DFT results

shorted metal-ferroelectric-metal structure of Pca2_1 Hf0.5Zr0.5O2(001) with W(110) as top and bottom electrodes, 8 cation planes thick, ordered alloy, bcc W strained to fit the film, abrupt single-domain model, polarization counted from cubic fluorite, with Mg in place of all the outermost cations and 1 O removed for each outermost cation at its top interface, polarized toward the top interface; RPBE on r2SCAN+rVV10 geometries (remark: not checked against measurements; the film became distorted at an interface); electron barrier shift ΔΦ_e at the upper interface (nonstoichiometric minus stoichiometric): 0.38 eV